Computed values

1. CrTa17N9 (space group Cm, #8), bands: pbesol: PBEsol+Gutzwiller m*/m_band (Gutzwiller approximation) 1.04, T-linear electronic heat capacity coefficient per formula unit within the Gutzwiller approximation (GA) 31.1 mJ/(mol K²), r.m.s. on-site magnetic moment per Cartesian component at the largest-moment site (Gutzwiller method) 1.88 μB
2. Be2GaAl5Si2N10 (space group P21), (10-1) surface: r2SCAN meta-GGA γ_surf 1.91 J/m^2
3. CdZn4O5 (space group Cmc2_1, #36): r2SCAN meta-GGA formation enthalpy -1.55 eV atom⁻¹
4. FeCo3Rh4Si4 (space group Pm), double counting: fixed, bands: r2scan, kelvin: 600: r2SCAN+DMFT at 600 K with a fixed double counting, paramagnetic PM-state E_gap (DMFT) 0.0 eV, max. long-lived local moment mz (DMFT, PM phase) 1.41 μB, maximum instantaneous local moment along a single axis (DMFT) 2.08 μB
5. V2MoO5 (space group Cc, #9): r2SCAN+U ρ_calc 5.27 g/cm^3
6. Cu3NiO6 (space group P-3m1): r2SCAN+U (remark: the magnetic order is undecided) net magnetic moment μ 0.10 μ_B/atom
7. Ni2RhIn3 (space group Cmmm, #65): r2SCAN meta-GGA ρ_calc 8.70 g/cm^3, signed distance to the hull of all other phases (positive above) 28 meV/atom, E_coh 3.95 eV atom⁻¹, DOS at EF 0.43 per eV per atom
8. Ca2OSe (space group P4/nmm): r2SCAN meta-GGA formation enthalpy -2.63 eV atom⁻¹